formula	case	functional	common logarithm of the rate constant of the forward reaction in s⁻¹ per site, at 200 °C and unit coverages	common logarithm of the rate constant of the forward reaction in s⁻¹ per site, at 300 °C and unit coverages	common logarithm of the rate constant of the forward reaction in s⁻¹ per site, at 400 °C and unit coverages	common logarithm of the rate constant of the back reaction in s⁻¹ per site, at 300 °C and unit coverages
reaction Ru(C6H6)(chd)* + O* → Ru(cyclo[CCHCHCHCHCH])(chd)* + OH* on Ru(10-15)	chd: 1,3-cyclohexadiene	harmonic transition-state theory on RPBE//rev-vdW-DF2	0.3	2.7	4.3	-11.3